Calculated properties

1. CoPtSnO6 (P4_2nm, tetragonal): r2SCAN+U magnetization M 0.00 Bohr magnetons per atom
2. La4MgTe7 (Cm, monoclinic): r2SCAN+rVV10 shear modulus 20.3 GPa, Young modulus 53.0 GPa, Poisson ratio (ν) 0.30, mass density 5.90 g/cc, bulk modulus under hydrostatic loading 45.1 GPa, elastic anisotropy index Aᵁ 0.41
3. CuHgSeCl (Pbam): r²SCAN bulk modulus under hydrostatic loading 34.5 GPa
4. Y6Ge3TeS2 (C2/m, monoclinic): r2SCAN+rVV10 color coordinate L* 65, CIELAB a* 2, CIELAB b* (+ yellow, − blue) 1, CIELAB chroma C* 3
5. double perovskite Sr2CoNbO6 (Fm-3m, cubic): r2SCAN+U cell volume per atom 11.7 Å3/atom
6. CaLaCrTiO6 (Pc, monoclinic): r2SCAN+U elastic stiffness C46 2.2 GPa
7. Li2Th(AsO4)2 (P2_1/c, monoclinic): r²SCAN hole effective mass along the b axis 13 m0, m* of holes at 6° from the normal to (001) 16 m0, hole effective mass mh* at 6° from [100] 22 m0
8. Ti3CAsN (P-3m1, trigonal): r²SCAN enthalpy of formation -1.29 eV per atom
9. SrCr3O(PO4)3 (P2_1/m, monoclinic): r2SCAN+U effective mass of electrons along the crystallographic a axis 1.5 m0, conduction-band effective mass along b 8.7 m0
10. ZrNbAl2 (Pnma, orthorhombic): r²SCAN elastic stiffness C11 176 GPa, elastic stiffness C12 88.9 GPa, elastic stiffness C13 84.7 GPa, elastic stiffness C22 176 GPa, elastic stiffness C23 107 GPa, elastic stiffness C33 186 GPa
11. YPtAl2 (Pnma, orthorhombic): r²SCAN cell volume per atom 19.0 Å3/atom
12. Pu2C2Br (C2/c, monoclinic): r²SCAN Pu 6d partial density of states at the Fermi level per eV per Pu atom 0.17, Pu 5f partial density of states at the Fermi level per eV per Pu atom 1.64, C 2p partial density of states at the Fermi level per eV per C atom 0.10, Br 4p partial density of states at the Fermi level per eV per Br atom 0.021
13. Ti4GeSiN2 (P-6m2, hexagonal): r²SCAN main component Vzz of the EFG tensor at Ge -19.5 ×10²¹ V/m², asymmetry parameter η of the Ge EFG tensor 0.00, modulus of the germanium nuclear quadrupole coupling e²Qq/h 92.4 MHz, highest nuclear quadrupole resonance frequency of germanium 15.4 MHz, main component Vzz of the EFG tensor at Si -7.82 ×10²¹ V/m², asymmetry parameter η of the Si EFG tensor 0.00
14. InCrSnCl6 (P312, trigonal): r2SCAN+U+rVV10 magnitude of the Cr spin magnetic moment with spin-orbit coupling 2.76 μB
15. NpAs2 (P4/nmm, tetragonal): r²SCAN Np 6d partial density of states at the Fermi level per eV per Np atom 0.072, Np 5f partial density of states at the Fermi level per eV per Np atom 0.60, As 4s partial density of states at the Fermi level per eV per As atom 0.017, As 4p partial density of states at the Fermi level per eV per As atom 0.23
16. Ir5Ge7 (I4mm): r²SCAN calculated fundamental gap including spin–orbit effects 0.00 eV
17. Ni3PdO (Pm-3m): r²SCAN mass density 8.94 g/cc
18. Hf2NiPtCu2Al2 (P-4m2, tetragonal): r²SCAN average interband ε₂ between 800 and 2500 nm 29
19. Er2Mn2O7 (Fd-3m): r2SCAN+U bulk modulus 215 GPa
20. ordered CdSe0.8S0.2 (P3m1, trigonal): r2SCAN+rVV10 B/G 3.88, speed of sound (longitudinal) 3.70 km/s, shear-wave speed cs 1.62 km/s, average sound velocity 1.83 km/s, Debye temperature TD 180 K, minimum lattice thermal conductivity κ_min 0.42 W/(m K)
21. Tl3(SeO4)F (P-43m, cubic): r²SCAN calculated band gap Eg 2.82 eV
22. Ca2PtSb (P2_1/m, monoclinic): r2SCAN+rVV10 DOS at the Fermi level (SOC included) 0.64 per eV per atom
23. LiTl(NO3)2 (C2/c, monoclinic): r²SCAN main component Vzz of the EFG tensor at N -0.61 ×10²¹ V/m², asymmetry parameter η of the N EFG tensor 0.69, modulus of the nitrogen nuclear quadrupole coupling e²Qq/h 0.299 MHz, highest nuclear quadrupole resonance frequency of nitrogen 0.276 MHz
24. C24H24Cl6Sb (P-1, triclinic): r2SCAN+rVV10 DOS at EF 0.045 per eV per atom